Calculated properties

When the neutral Pt vacancy in IrPtGeSi [Pmc2₁] (32-atom cell) is calculated with DFT (PBEsol), the DOS within ~0.4 eV of E_F is 0.216 states/eV per atom.

When ordered Ga₀.₄Al₀.₆As [Cm] is calculated with r2SCAN meta-GGA, the formation energy is -0.56 eV atom⁻¹.